monoclinic Y2I2Cl (C2/m, monoclinic), Yb at the Y position (Yb_Y) (next to 1 Cl), on 1 of 12 sublattice sites; r²SCAN+D3(BJ); cell length a: 17.12 angstrom; lattice constant b: 4.021 angstrom; c lattice constant: 12.00 angstrom; mean separation between the doped site and its nearest neighbour (NN): 2.744 angstrom; volumetric strain based on volume per atom: 0.195 %
rhombohedral Pt2Cu3Al2 (R3m, rhombohedral); r2SCAN meta-GGA; cell length a: 2.764 angstrom; c lattice constant: 43.36 angstrom
rhombohedral ordered Hf0.25Zr0.75S2 (R-3m, rhombohedral); HSE06+D3; cell length a: 7.304 angstrom; c lattice constant: 18.38 angstrom; mass density: 4.156 g/cm3; mean nearest-neighbor separation: 2.542 angstrom; average interlayer spacing: 6.127 angstrom
monoclinic Nb2S (C2/m, monoclinic); r2SCAN meta-GGA; cell length a: 13.76 angstrom; lattice constant b: 3.369 angstrom; c lattice constant: 9.156 angstrom; mass density: 6.828 g/cm3; mean nearest-neighbor separation: 2.545 angstrom; interaxial angle β in the conventional cell: 93.10 degrees